First-principles data

We ran RPBE on FeMgLiH7 in Pmn2_1, #31 (compare: mixture) and found that its volume in RPBE is 7.26 Å³ per atom and its formation energy in RPBE is -0.117 eV per atom.
We ran RPBE on YB2C2 in P4/mbm, #127 (compare: mixture) and found that its volume in RPBE is 10.45 Å³ per atom and its formation energy in RPBE is -0.416 eV per atom.